DFT results

| Crystal | Space group | Case | Functional | Remark | Result |
|---|---|---|---|---|---|
| Sc3Pt2In | P4/mmm | (101) surface, film 9.4 angstroms in thickness | vdW-DF2 | - | electron work function 4.19 eV |
| Ti2RhC | R-3m | neutral vacant Rh site, 28-atom cell, μi = μi(pure element) | PET-OMAD-S (machine-learned potential) | - | defect formation enthalpy ΔHf 2.33 eV |
| In6N5As | P31m | neutral vacant In site (site 3 of 3), 36-atom cell, μi = μi(pure element) | PET-OMAD-S (machine-learned potential) | - | defect formation enthalpy ΔHf 2.98 eV |
| Ta3Mo4Cr | P4/mmm | Fe substituting for Cr, 1 in 4 | r²SCAN | - | density of states within about 0.4 eV of the Fermi energy 0.588 states/eV per atom; DOS spin polarization near EF 4.22 %; M_tot per cell 1.917 Bohr magnetons; maximum spin magnetic moment on a single atom 2.552 Bohr magnetons |
| Ba3Pt4Sn4 | I-42m | La dopant on a Ba site, 1-in-9 replacement | GGA-PBEsol | - | energy of substitution -0.24 eV |
| ZrSnS2Se2 | C2/m | - | HSE06+D3(BJ) | - | computed band-gap energy 0.49 eV |
| NaBaScSi2O7 | P21/m | - | HSE | - | formation energy from the elements -3.07 eV/atom |
| NbZn2Ga | P4/mmm | neutral Ga on the Nb site, 32-atom cell, μi = μi(pure element) | rMS-RPBEl | doubtful: it includes the strain energy of another functional's geometry | defect formation enthalpy ΔHf 2.41 eV |
| NbSe2I2 | - | 2D sheet | r²SCAN | - | ionization potential (IP) 5.47 eV |
| Ag2GeTe3 | Imm2 | (100) surface, 8.9 Å film | HSE12s+SOC | doubtful: this k-mesh is coarse for a metal | ionization potential (IP) 5.34 eV |
| Ir2Rh9Pt | P4/mmm | neutral Rh vacancy (site 4 of 4), 48-atom cell | GGA-PBEsol | - | density of states within about 0.4 eV of the Fermi energy 1.282 states/eV per atom |
| KFeAgF6 | C2 | (100) surface, 5.9 Å film | HSE12 | - | maximum spin magnetic moment on a single atom 4.325 Bohr magnetons |
| Sc2VO5 | I-4 | - | GGA-PBEsol | - | density of states within about 0.4 eV of the Fermi energy 0.275 states/eV per atom; DOS spin polarization near EF 89.48 %; maximum spin magnetic moment on a single atom 0.943 Bohr magnetons |
| Ru5CoAl6 | P4/mmm | neutral vacant Ru site (site 3 of 3), 24-atom cell, μi = μi(pure element) | DFT-LDA | doubtful: it includes the strain energy of another functional's geometry | defect formation enthalpy ΔHf 1.46 eV |
| tetragonal AGS | - | Ru dopant on a Ga site, 1-in-10 replacement | r²SCAN | - | energy of substitution 2.92 eV |
| Zn4O3S | I-42m | - | HSE | - | computed min. direct gap 2.335 eV |
| Ca5TaN4F2 | Amm2 | neutral vacant Ca site (5-fold site), 36 atoms/cell | r²SCAN+SOC | doubtful: a missing or small moment may come from starting with too little spin, or none | density of states within about 0.4 eV of the Fermi energy 0.080 states/eV per atom |
| Ga4NP2Sb | P3m1 | - | MACE-MPA-0 (machine-learned potential) | without LO-TO splitting | highest phonon wavenumber at q = 0 (without LO–TO splitting) 484 cm⁻¹ |
| LiAuP2 | Cc | neutral vacant Au site, 32-atom cell, μi = μi(pure element) | PET-MAD-S 1.6 (machine-learned potential) | - | defect formation enthalpy ΔHf 1.29 eV |
| Zr2TiVN4 | R3m | (11-20) surface, 4.6 Å film | r²SCAN | - | electron work function 3.03 eV |
| ordered K0.5Li0.5CuBr2 | I222 | (001) surface, film 12.5 angstroms in thickness | GGA-PBEsol | - | computed band-gap energy 2.20 eV |
| PdAu5Cu8 | Cmmm | - | SevenNet-0 (machine-learned potential) | - | Debye temperature (elastic) 198.5 K |
| NbMo3Se8 | P-6m2 | S dopant on a Se site (site 2 of 4), 1-in-24 replacement | SevenNet-l3i5 (machine-learned potential) | doubtful: it includes the strain energy of another functional's geometry | energy of substitution -0.16 eV |
| Au3Ag8 | C2/m | (100) surface, film 4.4 angstroms in thickness | GGA-PBEsol | doubtful | density of states within about 0.2 eV of the Fermi energy 0.304 states/eV per atom |
| BaV3O8 | P2_1/m | S dopant on an O site (site 3 of 6), 1-in-32 replacement | r²SCAN | - | M_tot per cell 4 Bohr magnetons; maximum spin magnetic moment on a single atom 0.727 Bohr magnetons |
| BaGa4 | I4/mmm | - | r²SCAN+SOC | - | formation energy from the elements -0.51 eV/atom |
| PdNi2P | Cmcm | (001) surface, film 9.7 angstroms in thickness | MVS | - | density of states within about 0.2 eV of the Fermi energy 0.563 states/eV per atom |
| Co3Rh2NiAl6 | Immm | - | HSE | doubtful: the cells may be in different spin or electronic states, so their differences needn't come from the stated change | mixing energy relative to Rh5NiAl6 and Co5NiAl6 in the Immm structure 69.80 meV atom⁻¹ |
| Y5Sb3 | P63/mcm | Lu substituting for Y (15-fold site), 1 in 20 | HSE | - | energy of substitution 0.35 eV |
| ScV2 | I4/mmm | (110) surface, film 4.5 angstroms in thickness | HSE | - | computed band-gap energy 0.00 eV |
| FrLiHgSe2 | I-4m2 | - | GGA-PBEsol | - | cell volume per atom 28.2 Å³ per atom |
| RuPtZnAl | F-43m | (110) surface, film 8.5 angstroms in thickness | r²SCAN+SOC | - | electron work function 4.82 eV |